Simulation summary

Calculations on F at the asymmetric 35.4° grain boundary (1 -4 1)/(-11 -4 5) (Σ27) in L12 Al3Sc (lowest configuration found in the search, areal density 1.88 solute atoms/nm²) with r2SCAN + Landauer transport (remark: this method missed its lab check on pure metals' clean boundaries; the solute changed the boundary's structure) yield an impurity-induced excess boundary resistance (resistance × area) of 0.202 fΩ m², an area-specific resistance of 1.97 fΩ m², an average reflection probability R for electrons incident from the (1 $\bar{4}$ 1) grain of 53.4 %, an average reflection probability R for electrons incident from the ($\bar{1}$1 $\bar{4}$ 5) grain of 52.4 % and a specific Landauer conductance (per unit area) of 0.2688 ×10¹⁵ S/m².
With PBEsol + Landauer transport, we obtain for Co at the Σ9 (221)[1$\bar{1}$0] symmetric tilt grain boundary in fcc Cu (taking the place of copper atoms, 1.3 solute atoms per square nanometre) (remark: the same calculation in r2SCAN missed its lab check on pure metals' clean boundaries; the solute hardly binds there; the solute's site lies off the boundary plane; what a magnetic solute adds depends strongly on the functional; may not be converged) an impurity-induced excess boundary resistance (resistance × area) of 0.119 fΩ m², an area-specific resistance of 0.364 fΩ m², an electron reflection coefficient R (mean) of 29.3 % and a specific Landauer conductance (per unit area) of 0.8052 ×10¹⁵ S/m².